First-principles data

Formula; Space group; Functional; Onset of direct absorption at 1 per μm [eV]; Computed onset above band gap [eV]; Onset of direct absorption at 10 per μm [eV]; Direct absorption at 589 nm [per μm]; Efficiency of an ideal solar cell 0.5 μm thick by direct absorption [%]
LBO (LiB₃O₅); Pna2₁, No. 33; r2SCAN shifted to the HSE06 gap; 8.69; 0.34; 8.96; 0.00; 0.0
KNiAsCl6; P312; r2SCAN+U+rVV10 shifted to the HSE06 gap; 4.63; 0.87; 4.70; 0.00; 0.1
tetragonal Na₂BaPbO₄; I-42m, No. 121; r2SCAN shifted to the HSE06 gap; 3.11; 0.02; 3.47; 0.00; 3.4
beta-SbO2; C2/c; r2SCAN shifted to the HSE06 gap; 4.01; 0.49; 4.63; 0.00; 0.3
stoiberite (Cu₅V₂O₁₀); -; r2SCAN shifted to the HSE06 gap; 3.14; 0.21; 3.25; 0.00; 3.0
triclinic C₁₃H₁₄BrNO₃S; P-1, No. 2; r2SCAN+rVV10 shifted to the HSE06 gap; 5.00; 0.03; 5.13; 0.00; 0.0
trigonal Rb₃Ag₂F₉; P-3m1, No. 164; r2SCAN shifted to the HSE06 gap; 2.85; 0.01; 2.87; 0.00; 6.4
rhombohedral Na₂SrMnBr₆; R3, No. 146; r2SCAN+U+rVV10 shifted to the HSE06 gap; 5.42; 0.47; 5.68; 0.00; 0.0